Relaxed structures from a DFT study of these cases:
- an O vacancy with added N near the interface of amorphous Al2O3 on amorphous InGa3Zn2O8
- an O vacancy near the interface of amorphous Al2O3 on amorphous InGa3Zn2O8

They can include metastable forms and reference structures, such as a clean host or a free molecule. Learned potentials proposed many of the starting structures, and made any amorphous part.

A periodic cell (Al52Ga30In10NO157Zn20, charge +4, net moment 1 μB), relaxed in r2SCAN:
270
Lattice="11 0 0 0 11 0 0 0 25.3497" pbc="T T T"
O 7.916 9.509 0.032
O 5.343 8.182 0.141
Ga 8.377 3.897 0.309
O 0.27 9.923 0.258
In 2.507 3.779 0.425
Zn 7.503 0.375 0.648
Zn 3.717 0.537 0.609
Ga 3.243 7.209 0.815
Ga 9.559 9.131 0.875
O 3.745 5.44 0.97
Ga 5.501 4.888 1.087
O 5.751 3.035 1.195
O 9.027 5.453 1.154
In 0.02 6.196 1.239
O 1.526 7.793 1.217
N 5.505 8.594 1.405
O 3.074 2.179 1.631
O 8.995 2.794 1.66
O 0.35 0.979 1.813
Zn 10.926 2.87 1.778
O 3.245 10.086 1.787
Zn 1.385 9.776 1.937
O 4.544 7.868 2.135
O 8.953 10.55 2.087
O 6.237 0.327 2.178
O 0.894 4.463 2.238
O 9.883 7.827 2.234
Ga 5.993 2.037 2.701
O 5.912 5.528 2.785
Zn 8.399 6.317 2.788
Ga 10.21 0.371 3.202
O 7.424 7.859 3.346
Ga 2.813 2.002 3.423
Zn 8.738 3.544 3.388
In 7.303 9.927 3.376
Ga 3.859 9.942 3.489
Ga 5.744 7.285 3.6
O 0.342 9.856 3.616
O 4.606 2.594 3.866
O 0.883 6.719 3.865
Ga 10.652 8.089 3.908
O 7.229 2.426 3.981
Zn 4.7 4.648 4.036
Ga 1.237 4.802 4.03
O 2.95 0.38 4.223
O 9.917 1.874 4.296
O 8.692 5.156 4.334
O 5.437 9.452 4.266
O 1.698 2.934 4.484
O 2.998 5.237 4.74
O 2.978 8.833 4.882
O 8.64 10.644 4.867
Zn 1.632 10.32 5.106
Ga 8.21 1.443 5.248
Zn 2.301 7.051 5.235
O 5.082 7.064 5.268
Ga 5.418 2.405 5.585
O 9.918 7.975 5.551
O 5.851 4.22 5.657
O 0.414 4.671 5.748
Zn 10.573 2.914 5.91
O 6.529 1.014 6.05
Ga 4.609 8.756 5.984
In 7.765 4.925 6.234
O 8.636 2.793 6.538
In 2.325 3.811 6.494
Zn 10.617 6.322 6.479
Zn 4.745 5.713 6.586
O 0.555 10.3 6.639
O 3.96 2.419 6.722
In 9.01 9.496 6.662
O 4.444 10.374 6.918
O 1.403 7.143 7.032
O 6.965 9.087 7.118
O 0.872 2.443 7.417
Ga 6.21 10.746 7.436
O 9.168 5.664 7.491
Zn 1.458 0.59 7.723
O 3.371 5.094 7.724
Ga 0.831 8.742 7.676
O 6.292 5.873 7.75
O 4.18 7.977 7.79
O 8.775 0.145 8.089
O 10.1 8.652 8.322
Ga 4.364 1.927 8.436
In 8.005 2.163 8.528
Ga 3.789 9.751 8.634
O 6.063 1.195 8.654
Zn 2.851 6.674 8.725
In 6.152 7.781 8.774
O 3.093 0.695 8.852
O 1.98 9.424 8.891
Ga 0.372 2.704 9.223
Ga 5.591 4.779 9.168
O 7.203 3.936 9.33
Zn 8.841 5.061 9.28
O 9.653 3.16 9.521
O 5.489 9.75 9.482
O 4.478 3.301 9.645
O 0.233 0.833 9.671
O 1.603 3.934 9.812
Ga 9.553 10.941 9.793
Ga 9.495 7.873 9.857
O 4.855 6.276 9.995
O 7.758 7.349 9.981
Zn 1.871 0.01 10.345
O 10.053 6.211 10.366
Zn 6.234 0.251 10.544
O 2.046 6.934 10.541
O 8.162 0.994 10.55
Ga 3.064 3.345 10.825
O 9.836 9.449 10.899
In 0.744 5.383 11.166
O 3.006 9.802 11.274
O 2.423 1.746 11.504
In 9.094 2.6 11.651
Zn 7.863 6.323 11.732
Ga 4.454 6.354 11.799
Ga 2.184 8.291 11.827
O 5.282 1.035 12.036
O 10.967 3.513 11.99
O 3.517 4.677 12.032
O 8.236 4.485 12.174
O 6.088 6.896 12.428
Zn 3.632 0.18 12.503
O 10.253 1.082 12.79
Ga 1.035 1.556 12.773
Ga 9.863 9.104 12.756
O 3.459 7.468 12.94
O 8.503 7.861 12.932
O 0.631 8.312 12.947
O 0.663 5.605 13.283
Ga 6.169 1.864 13.381
O 1.917 0.051 13.474
Ga 6.748 8.262 13.519
O 8.013 2.116 13.624
O 5.986 3.68 13.657
Al 0.045 4.035 13.713
Zn 4.115 4.127 13.745
Al 7.806 4.106 13.842
O 6.57 10.054 13.762
O 1.25 2.804 14.078
Al 0.724 7.041 14.231
O 9.709 10.04 14.341
Ga 9.417 0.955 14.557
O 9.527 4.024 14.627
O 7.502 5.622 14.814
Al 3.734 7.505 14.768
O 4.215 5.72 14.986
O 5.523 1.378 15.1
O 5.78 7.646 15.086
O 3.329 9.292 15.078
Al 1.965 10.468 15.112
O 2.095 6.798 15.272
O 10.333 7.272 15.256
Al 6.478 10.863 15.294
O 3.312 3.415 15.46
Al 5.879 5.829 15.63
Al 8.79 6.496 15.736
Al 1.465 2.485 15.834
Al 2.566 5.103 15.818
Al 9.956 8.991 15.767
O 8.072 0.37 15.927
O 10.519 1.88 15.941
O 2.315 0.926 16.037
Al 4.835 2.728 16.136
O 0.864 4.266 16.089
O 8.317 8.237 16.113
O 0.641 9.663 16.074
Al 9.826 3.56 16.402
O 5.843 4.17 16.485
O 5.75 9.843 16.513
Al 6.611 8.25 16.723
Al 4.077 9.386 16.688
O 8.116 2.882 17.043
O 9.017 5.202 16.973
O 4.132 7.681 17.033
O 6.722 6.426 17.21
Al 7.342 4.458 17.399
Al 8.048 1.195 17.5
O 4.445 1.98 17.649
O 2.701 5.257 17.566
O 2.992 10.208 17.708
O 1.633 2.53 17.782
Al 1.185 9.64 17.81
Al 2.805 1.047 17.894
Al 2.914 6.931 18.033
Al 1.198 4.339 18.126
O 10.386 3.483 18.205
O 1.553 7.987 18.291
O 6.637 0.601 18.443
O 10.379 9.11 18.358
Al 10.986 1.799 18.503
O 0.217 5.79 18.482
O 6.913 8.597 18.459
O 0.996 0.239 18.608
O 9.405 0.767 18.565
Al 9.589 5.134 18.921
Al 7.365 6.915 18.966
Al 10.913 7.448 19.013
O 7.542 4.92 19.127
Al 5.287 1.632 19.215
O 9.118 6.932 19.167
Al 6.496 10.067 19.418
Al 9.507 10.199 19.447
O 3.606 1.006 19.66
O 3.561 6.609 19.651
O 1.817 4.244 20.027
O 4.938 9.334 19.98
O 6.216 2.927 20.113
O 0.469 1.92 20.239
O 6.134 6.647 20.309
O 7.997 9.875 20.372
Al 1 0.227 20.472
Al 4.693 7.678 20.486
Al 6.32 4.761 20.552
O 9.95 4.819 20.639
O 2.216 9.892 20.568
Al 3.067 5.271 20.66
Al 3.887 10.598 20.693
O 5.897 0.479 20.824
O 0.582 7.327 20.76
O 10.496 10.349 20.877
Al 1.325 3.012 21.236
O 4.551 4.51 21.274
Al 6.937 1.913 21.436
Al 1.764 8.465 21.497
Al 0.296 5.698 21.579
O 3.517 8.005 21.823
O 8.53 2.631 21.898
Al 9.052 4.37 22.115
O 7.292 4.927 22.107
Al 7.851 9.914 22.119
O 2.756 2.507 22.234
O 2.226 5.799 22.166
O 1.083 0.52 22.268
O 0.406 3.927 22.41
O 3.93 10.985 22.454
Al 4.266 3.341 22.61
O 7.583 0.566 22.703
Al 10.721 10.346 22.697
O 5.72 2.286 22.783
O 9.96 6.009 22.794
O 9.247 9.137 22.836
Al 5.612 0.226 23.016
O 0.911 8.965 23.025
O 6.31 9.478 22.968
Al 2.549 0.886 23.063
Al 3.409 6.797 23.111
O 4.975 6.215 23.44
Al 8.763 1.795 23.51
Al 6.612 5.758 23.521
Al 9.363 7.473 23.51
O 7.625 7.179 23.869
O 10.114 0.66 23.951
O 9.354 3.685 24.01
Al 0.119 3.985 24.12
O 4.179 3.376 24.393
O 2.696 7.665 24.444
Al 6.756 8.613 24.438
O 2.185 0.565 24.721
O 5.316 0.67 24.772
Al 5.759 2.439 24.77
Al 1.046 8.427 24.76
O 7.585 2.062 24.88
O 6.732 4.737 25
O 1.045 5.199 24.971
O 10.351 7.699 24.956
O 0.646 2.643 25.149
Al 0.484 0.796 25.299

A periodic cell (Al52Ga30In10NO157Zn20, charge +5), relaxed in r2SCAN:
270
Lattice="11 0 0 0 11 0 0 0 25.3497" pbc="T T T"
O 7.96 9.564 0.045
Ga 8.373 3.885 0.307
O 0.293 9.918 0.274
In 2.512 3.684 0.415
Zn 3.738 0.472 0.599
Zn 7.633 0.449 0.704
Ga 3.079 7.014 0.733
Ga 9.582 9.129 0.89
O 3.724 5.349 1.014
Ga 5.508 4.856 1.117
O 5.766 3.012 1.198
O 9.028 5.426 1.171
In 10.995 6.172 1.241
O 1.494 7.767 1.212
N 5.513 8.433 1.218
O 3.103 2.107 1.637
O 8.979 2.759 1.654
O 0.372 0.98 1.819
Zn 10.907 2.863 1.783
O 4.604 7.822 1.846
O 3.292 10.018 1.827
Zn 1.413 9.765 1.942
O 6.244 0.285 2.15
O 8.983 10.563 2.105
O 0.879 4.447 2.24
O 9.891 7.822 2.237
Ga 5.97 1.993 2.7
O 5.822 5.599 2.804
Zn 8.418 6.304 2.8
Ga 10.245 0.373 3.222
O 7.416 7.874 3.203
Ga 2.809 1.983 3.43
Zn 8.72 3.507 3.394
In 7.327 9.94 3.388
O 0.365 9.845 3.62
Ga 3.836 9.941 3.561
Ga 5.802 7.316 3.716
O 4.6 2.575 3.866
O 0.881 6.71 3.859
Ga 10.656 8.082 3.918
O 7.222 2.373 3.966
Ga 1.222 4.785 4.03
Zn 4.679 4.636 4.055
O 5.434 9.312 4.182
O 2.943 0.372 4.266
O 9.907 1.863 4.311
O 8.633 5.131 4.327
O 1.689 2.917 4.474
O 2.98 5.226 4.741
O 2.98 8.805 4.918
O 8.643 10.621 4.883
Zn 1.62 10.302 5.15
Ga 8.191 1.414 5.263
Zn 2.272 7.019 5.262
O 5.107 7.027 5.347
O 9.864 7.943 5.53
Ga 5.404 2.371 5.593
O 5.846 4.188 5.656
O 0.382 4.652 5.735
Zn 10.541 2.901 5.94
O 6.498 0.955 6.022
Ga 4.577 8.696 6.066
In 7.751 4.898 6.253
O 8.604 2.766 6.547
In 2.291 3.78 6.491
Zn 10.596 6.31 6.487
Zn 4.737 5.627 6.632
O 0.505 10.276 6.645
O 3.949 2.416 6.722
In 9 9.472 6.683
O 4.432 10.344 6.917
O 1.37 7.136 7.028
O 6.942 9.056 7.107
O 0.855 2.417 7.423
O 9.163 5.624 7.497
Ga 6.197 10.72 7.467
O 3.299 5.091 7.707
Ga 0.81 8.724 7.697
Zn 1.415 0.549 7.771
O 6.283 5.835 7.78
O 4.152 7.967 7.852
O 8.756 0.12 8.107
O 10.079 8.611 8.327
Ga 4.358 1.938 8.441
O 6.061 1.212 8.637
In 8.009 2.155 8.554
Ga 3.773 9.764 8.669
Zn 2.847 6.639 8.763
In 6.145 7.766 8.793
O 3.099 0.698 8.862
O 1.949 9.47 8.877
Ga 0.379 2.705 9.234
Ga 5.633 4.768 9.238
Zn 8.858 5.055 9.304
O 7.23 3.923 9.392
O 9.661 3.153 9.529
O 5.512 9.774 9.452
O 4.476 3.314 9.646
O 0.23 0.83 9.676
O 1.602 3.943 9.818
Ga 9.547 10.939 9.813
Ga 9.486 7.873 9.886
O 4.852 6.266 10.014
O 7.751 7.338 9.992
Zn 1.877 0.037 10.375
O 10.053 6.212 10.383
Zn 6.239 0.264 10.548
O 2.034 6.947 10.546
O 8.16 0.999 10.56
Ga 3.064 3.355 10.831
O 9.835 9.45 10.911
In 0.745 5.388 11.184
O 3.03 9.799 11.247
O 2.421 1.755 11.503
In 9.097 2.607 11.665
Zn 7.868 6.325 11.755
Ga 4.457 6.36 11.822
Ga 2.186 8.303 11.833
O 5.283 1.044 12.033
O 10.972 3.518 12.003
O 3.511 4.685 12.039
O 8.244 4.491 12.184
O 6.092 6.909 12.433
Zn 3.645 0.174 12.505
O 10.254 1.079 12.793
Ga 1.034 1.565 12.776
Ga 9.868 9.116 12.777
O 3.459 7.482 12.946
O 8.508 7.871 12.938
O 0.638 8.324 12.954
O 0.668 5.615 13.297
Ga 6.171 1.87 13.382
O 1.925 0.052 13.457
Ga 6.753 8.275 13.524
O 8.015 2.122 13.63
O 5.987 3.687 13.651
Al 0.05 4.045 13.729
Zn 4.115 4.125 13.748
Al 7.807 4.11 13.849
O 6.57 10.067 13.761
O 1.253 2.807 14.082
Al 0.729 7.056 14.242
O 9.71 10.048 14.364
Ga 9.418 0.96 14.567
O 9.528 4.032 14.634
O 7.504 5.63 14.813
Al 3.739 7.518 14.776
O 4.216 5.729 14.979
O 5.521 1.386 15.099
O 5.78 7.653 15.085
O 3.341 9.31 15.074
Al 1.973 10.479 15.099
O 2.1 6.814 15.283
O 10.339 7.285 15.268
Al 6.479 10.873 15.295
O 3.312 3.423 15.46
Al 5.88 5.832 15.622
Al 8.794 6.505 15.732
Al 1.469 2.494 15.834
Al 2.571 5.113 15.814
Al 9.962 8.999 15.798
O 8.067 0.385 15.933
O 10.52 1.891 15.949
O 2.32 0.935 16.031
Al 4.837 2.737 16.132
O 0.869 4.277 16.084
O 8.313 8.241 16.114
O 0.66 9.67 16.064
Al 9.82 3.57 16.405
O 5.844 4.176 16.479
O 5.756 9.854 16.518
Al 6.606 8.249 16.714
Al 4.082 9.404 16.685
O 8.113 2.901 17.048
O 9.017 5.216 16.977
O 4.13 7.697 17.025
O 6.716 6.424 17.209
Al 7.336 4.479 17.399
Al 8.041 1.216 17.499
O 2.705 5.266 17.563
O 4.445 1.998 17.65
O 3.002 10.226 17.713
O 1.635 2.538 17.779
Al 1.198 9.655 17.795
Al 2.812 1.064 17.885
Al 2.909 6.943 18.019
Al 1.197 4.351 18.113
O 10.392 3.499 18.203
O 1.555 8.005 18.294
O 10.37 9.12 18.308
O 6.63 0.625 18.452
Al 10.988 1.813 18.491
O 0.223 5.804 18.477
O 6.896 8.592 18.45
O 0.986 0.244 18.605
O 9.406 0.79 18.553
Al 9.593 5.148 18.913
Al 7.367 6.921 18.961
Al 10.911 7.461 18.996
O 7.542 4.937 19.134
Al 5.284 1.658 19.216
O 9.12 6.948 19.162
Al 6.493 10.072 19.381
Al 9.521 10.217 19.407
O 3.564 6.622 19.638
O 3.61 1.023 19.662
O 1.818 4.254 20.023
O 4.935 9.36 19.963
O 6.211 2.95 20.121
O 0.468 1.931 20.234
O 6.136 6.665 20.315
O 8.007 9.895 20.31
Al 0.99 0.238 20.463
Al 4.697 7.699 20.457
Al 6.324 4.786 20.561
O 9.952 4.838 20.634
Al 3.072 5.28 20.642
O 2.2 9.898 20.558
Al 3.864 10.601 20.673
O 0.574 7.341 20.75
O 5.913 0.498 20.861
O 10.483 10.359 20.865
Al 1.33 3.02 21.23
O 4.554 4.538 21.295
Al 6.96 1.942 21.43
Al 1.761 8.469 21.482
Al 0.306 5.704 21.557
O 3.528 8.021 21.809
O 8.543 2.673 21.898
Al 7.879 9.968 22.041
Al 9.054 4.404 22.113
O 7.288 4.958 22.129
O 2.227 5.818 22.145
O 2.76 2.513 22.237
O 1.077 0.529 22.264
O 0.42 3.94 22.409
O 3.916 10.98 22.431
Al 4.272 3.344 22.609
O 7.635 0.597 22.677
Al 10.716 10.362 22.685
O 5.732 2.296 22.782
O 9.974 6.016 22.792
O 9.226 9.153 22.825
Al 5.61 0.251 22.937
O 6.343 9.515 22.888
O 0.897 8.973 23.014
Al 2.549 0.886 23.056
Al 3.416 6.802 23.077
Al 8.785 1.817 23.498
Al 6.606 5.782 23.548
O 4.958 6.223 23.516
Al 9.375 7.484 23.486
O 7.633 7.207 23.878
O 10.124 0.665 23.964
O 9.371 3.697 24.023
Al 0.137 4.003 24.117
Al 6.885 8.728 24.34
O 4.188 3.357 24.397
O 2.666 7.649 24.414
O 2.196 0.559 24.721
O 5.305 0.641 24.727
Al 1.023 8.435 24.739
Al 5.752 2.396 24.761
O 7.588 2.073 24.868
O 10.34 7.705 24.948
O 6.741 4.781 25.041
O 1.083 5.197 24.99
O 0.653 2.643 25.145
Al 0.495 0.793 25.301
O 5.347 8.361 25.328

A periodic cell (Al52Ga30In10NO157Zn20, charge +3), relaxed in r2SCAN:
270
Lattice="11 0 0 0 11 0 0 0 25.3497" pbc="T T T"
O 7.857 9.448 0.116
O 0.231 9.939 0.221
Ga 8.366 3.914 0.313
In 2.496 3.843 0.435
O 5.548 7.678 0.493
Zn 3.663 0.651 0.617
Zn 7.48 0.362 0.658
Ga 3.242 7.287 0.879
Ga 9.549 9.128 0.886
Ga 5.51 5.029 1.033
O 3.722 5.484 0.985
O 5.745 3.133 1.21
O 8.98 5.484 1.166
In 0.002 6.202 1.244
O 1.47 7.808 1.199
O 3.044 2.254 1.641
O 3.196 10.136 1.649
O 9.011 2.821 1.652
O 0.34 0.97 1.8
Zn 10.948 2.865 1.799
N 5.547 8.362 1.768
Zn 1.358 9.85 1.906
O 8.96 10.559 2.087
O 6.274 0.384 2.195
O 0.885 4.478 2.26
O 9.896 7.83 2.25
O 4.187 7.934 2.37
Ga 6.016 2.099 2.686
O 5.995 5.563 2.743
Zn 8.443 6.367 2.849
Ga 10.208 0.374 3.214
Ga 3.872 9.824 3.315
Ga 2.857 2.009 3.437
Zn 8.761 3.594 3.367
In 7.315 9.947 3.391
Ga 5.895 7.345 3.452
O 0.352 9.872 3.608
O 7.627 7.903 3.687
O 4.629 2.651 3.862
O 0.912 6.717 3.875
Ga 10.691 8.103 3.912
O 7.251 2.485 3.979
Zn 4.758 4.738 4.004
Ga 1.281 4.809 4.047
O 2.988 0.333 4.088
O 9.964 1.92 4.266
O 5.439 9.601 4.261
O 8.781 5.172 4.363
O 1.745 2.941 4.513
O 3.047 5.244 4.787
O 2.978 8.852 4.864
O 8.689 10.707 4.86
O 5.129 7.138 5.119
Zn 1.693 10.358 5.064
Ga 8.262 1.508 5.228
Zn 2.344 7.078 5.211
Ga 5.463 2.474 5.563
O 5.887 4.282 5.64
O 10.087 8.033 5.613
O 0.501 4.691 5.791
Zn 10.64 2.939 5.888
Ga 4.636 8.812 5.872
O 6.59 1.105 6.065
In 7.799 4.975 6.242
O 8.705 2.836 6.524
In 2.418 3.849 6.52
Zn 4.799 5.876 6.485
Zn 10.678 6.325 6.499
In 9.063 9.533 6.641
O 0.641 10.322 6.624
O 4.013 2.421 6.724
O 4.482 10.398 6.892
O 1.487 7.116 7.07
O 7.036 9.143 7.133
O 0.92 2.479 7.422
Ga 6.245 10.782 7.352
O 9.207 5.715 7.503
Ga 0.878 8.745 7.638
Zn 1.508 0.636 7.678
O 6.332 5.975 7.678
O 4.227 7.986 7.691
O 3.603 5.08 7.768
O 8.839 0.19 8.058
O 10.153 8.7 8.327
Ga 4.395 1.895 8.438
In 7.997 2.171 8.485
Ga 3.824 9.735 8.578
O 6.08 1.139 8.662
Zn 2.909 6.714 8.701
In 6.181 7.812 8.749
O 3.106 0.674 8.834
O 2.034 9.368 8.888
Ga 5.444 4.8 8.972
O 7.113 3.961 9.122
Ga 0.351 2.713 9.21
Zn 8.772 5.072 9.256
O 9.623 3.175 9.512
O 5.447 9.691 9.539
O 0.24 0.847 9.674
O 4.48 3.258 9.656
O 1.605 3.93 9.796
Ga 9.521 7.866 9.82
Ga 9.568 10.94 9.77
O 4.845 6.298 9.946
O 7.779 7.362 9.966
Zn 1.87 10.973 10.3
O 10.034 6.198 10.364
Zn 6.234 0.21 10.533
O 8.163 0.976 10.535
O 2.051 6.915 10.531
Ga 3.062 3.323 10.815
O 9.84 9.444 10.884
In 0.738 5.375 11.14
O 2.963 9.8 11.304
O 2.421 1.732 11.507
In 9.087 2.578 11.634
Ga 4.455 6.342 11.749
Zn 7.865 6.316 11.7
Ga 2.175 8.268 11.818
O 5.281 1.008 12.031
O 10.957 3.499 11.965
O 3.517 4.667 12.014
O 8.208 4.462 12.148
O 6.085 6.872 12.409
Zn 3.615 0.177 12.497
Ga 9.853 9.084 12.73
O 10.247 1.08 12.787
Ga 1.033 1.538 12.768
O 3.463 7.446 12.919
O 8.495 7.841 12.927
O 0.619 8.29 12.94
O 0.65 5.585 13.264
Ga 6.157 1.847 13.372
O 1.905 0.046 13.494
Ga 6.735 8.237 13.506
O 8.001 2.102 13.614
O 5.973 3.662 13.662
Al 0.026 4.017 13.683
Zn 4.106 4.128 13.731
Al 7.791 4.093 13.824
O 6.562 10.029 13.76
O 1.231 2.795 14.074
Al 0.708 7.017 14.216
O 9.7 10.026 14.313
Ga 9.406 0.943 14.543
O 9.516 4.012 14.61
Al 3.722 7.484 14.738
O 7.487 5.606 14.808
O 4.205 5.705 14.989
O 5.516 1.361 15.094
O 5.765 7.63 15.079
O 3.305 9.261 15.083
Al 1.947 10.45 15.124
O 10.318 7.252 15.242
O 2.083 6.776 15.254
Al 6.467 10.844 15.289
O 3.299 3.402 15.452
Al 5.868 5.818 15.632
Al 8.775 6.479 15.73
Al 9.937 8.975 15.731
Al 1.446 2.47 15.831
Al 2.552 5.086 15.817
O 8.069 0.346 15.913
O 10.505 1.865 15.932
O 2.294 0.913 16.043
Al 4.823 2.712 16.128
O 0.847 4.248 16.098
O 8.307 8.225 16.104
O 0.607 9.651 16.084
Al 9.823 3.548 16.393
O 5.832 4.157 16.487
O 5.73 9.825 16.504
Al 6.602 8.243 16.725
Al 4.06 9.358 16.69
O 8.11 2.857 17.03
O 9.005 5.183 16.963
O 4.135 7.662 17.061
O 6.718 6.423 17.205
Al 7.337 4.431 17.392
Al 8.05 1.168 17.491
O 4.43 1.957 17.637
O 2.686 5.244 17.564
O 2.966 10.186 17.697
O 1.615 2.516 17.788
Al 1.153 9.622 17.822
Al 2.784 1.027 17.899
Al 2.902 6.915 18.042
Al 1.185 4.323 18.131
O 10.367 3.462 18.207
O 1.534 7.965 18.282
O 6.635 0.576 18.412
O 10.368 9.097 18.412
Al 10.969 1.78 18.517
O 0.199 5.77 18.486
O 6.928 8.602 18.461
O 0.986 0.227 18.614
O 9.388 0.736 18.582
Al 9.573 5.111 18.929
Al 7.353 6.906 18.962
Al 10.9 7.429 19.025
O 7.531 4.899 19.116
Al 5.276 1.606 19.2
O 9.104 6.908 19.174
Al 6.488 10.066 19.438
Al 9.467 10.171 19.496
O 3.582 0.993 19.651
O 3.533 6.596 19.664
O 1.801 4.244 20.04
O 4.933 9.312 19.993
O 6.185 2.915 20.105
O 0.453 1.905 20.248
O 6.113 6.63 20.289
Al 0.994 0.208 20.48
Al 6.298 4.74 20.535
Al 4.673 7.66 20.493
O 7.955 9.849 20.452
O 9.936 4.791 20.645
O 2.227 9.889 20.586
O 5.857 0.474 20.744
Al 3.044 5.271 20.692
Al 3.913 10.608 20.712
O 0.58 7.308 20.763
O 10.491 10.33 20.892
Al 1.308 3.004 21.239
O 4.535 4.511 21.284
Al 6.87 1.881 21.445
Al 1.755 8.46 21.505
Al 0.276 5.688 21.596
O 3.503 7.997 21.829
O 8.479 2.59 21.9
Al 9.027 4.338 22.114
O 7.282 4.917 22.072
O 2.743 2.496 22.219
O 2.219 5.8 22.203
Al 7.77 9.853 22.221
O 1.072 0.501 22.273
O 0.397 3.921 22.417
O 3.949 10.994 22.483
Al 4.242 3.337 22.614
O 7.482 0.531 22.732
Al 10.7 10.331 22.709
O 5.691 2.293 22.794
O 9.938 6.008 22.79
O 9.225 9.133 22.869
O 0.894 8.944 23.029
Al 2.537 0.885 23.059
Al 3.405 6.816 23.145
Al 5.588 0.2 23.182
O 6.252 9.442 23.167
O 4.991 6.262 23.429
Al 8.714 1.781 23.515
Al 6.61 5.748 23.483
Al 9.342 7.464 23.531
O 10.075 0.665 23.93
O 7.614 7.154 23.879
O 9.325 3.689 23.991
Al 0.091 3.986 24.125
O 4.148 3.42 24.387
O 2.733 7.719 24.476
Al 6.667 8.469 24.631
O 2.148 0.607 24.708
Al 5.759 2.536 24.799
Al 1.039 8.426 24.777
O 5.286 0.759 24.852
O 7.573 2.055 24.895
O 6.708 4.672 24.921
O 1.008 5.213 24.966
O 10.33 7.696 24.966
O 0.61 2.658 25.159
Al 0.451 0.815 25.285
